## Hg2AgSb in Amm2
DFT (PBEsol) results
DOS within ~0.2 eV of E_F: 0.154 states/eV per atom
mean magnitude of the group velocity on the Fermi surface: 8.052 10⁵ m/s